Calculated properties

Q: What does r2SCAN meta-GGA give for a (130) slab of titanium copper nitride Ti4CuN2 (Cmcm, No. 63)?
A: The E_vac − E_F is 3.9 eV.

Q: What does HSE06 hybrid DFT give for stannite-type Cu2FeGeSe4?
A: The theoretical E_gap is 1.3 eV.

Q: What does HSE06 hybrid DFT give for CdInAsS (R3m)?
A: The net magnetization is 0.0 μ_B/atom.

Task: estimate the r2SCAN meta-GGA result for a (110) slab of iron germanide Fe13Ge2 (P-1, No. 2).
Answer: specific surface energy 2.1 J/m2

Task: estimate the r2SCAN meta-GGA result for AgSc5S8 (F-43m).
Answer: D_calc 3.17 g/cc, formation energy ΔE_cp relative to the most competing phases 31 meV per atom and cohesive energy of the solid 5.28 eV per atom

Task: estimate the r2SCAN meta-GGA result for the barium silver germanide BaAgGe (Imm2, No. 44).
Answer: mean atomic volume 27 Å3/atom

Q: What does an index that was given by hand give for the lead vanadium oxide Pb5V3O12 (P6_3/m, No. 176) (gap: HSE06, wavelength: 193, period: 100, width: 30, height: 150) (remark: with an index that was given by hand)?
A: The WGP ER (λ = 193 nm) is 26.4 dB, the wire-grid transmittance T at λ = 193 nm is 25 %, the 193 nm refractive index (RI) of the film is 2.61 and the thin-film extinction coefficient (k) at λ = 193 nm is 0.75.

Q: What does phonons at Γ and the response to a field (r2SCAN) give for the calcium indium nitride CaIn2N2 (R-3m, No. 166)?
A: The DC dielectric constant specified in the AMSET settings is 17.3 and the effective POP energy is 65 meV.